Computed values

crystal	symmetry	system	theory	remark	result	experiment
Pb3ZnSTe3	R3m	-	hybrid DFT (HSE06)	doubtful: the cell may not be fully relaxed	calculated minimum direct band gap 0.925 eV	-
Al2CuIr	Fm-3m	-	optB88-vdW	-	mean density of states in a window of roughly ±0.2 eV centred on E_F 0.361 states/eV per atom; mean Fermi speed 8.281 10⁵ m/s	-
AlGaPt2Sr	I-4m2	-	MACE-MPA-0 (machine-learned potential)	-	polycrystalline shear modulus in the Voigt-Reuss-Hill approximation 26.28 GPa; E_Hill 71.15 GPa; elastic tensor component C11 109.5 GPa; elastic tensor component C12 53.67 GPa; elastic tensor component C13 73.42 GPa; elastic tensor component C33 116.8 GPa	-
AlHf2Ge2	C2/m	-	r2SCAN+SOC	-	mean density of states in a window of roughly ±0.4 eV centred on E_F 0.359 states/eV per atom	-
CaIrSn	P4/nmm	-	r2SCAN+SOC	-	ΔH_f -0.59 eV per atom	-
SnAl4Sb	P4/mmm	-	HISS+SOC	-	calculated E_gap 0.00 eV	-
BaGeO3	R-3	biaxially strained by +1% in the (11-20) plane, cell otherwise fixed	DFT (PBEsol)	-	minimum optical phonon frequency ω_min at the Γ point (imaginary modes negative) 87.14 1/cm; average electronic part of the relative permittivity 4.218; long-wavelength refractive index n_∞ averaged over polarisation directions 2.054	unstrained BaGeO3 (hexagonal): refractive index 1.678 (at 589 nm, least principal value)
ZrTiTe4	P2/m	+2.4% biaxial strain in the (100) plane	r2SCAN+D3(BJ)	without LO-TO splitting	ω_max(Γ) 237 1/cm	-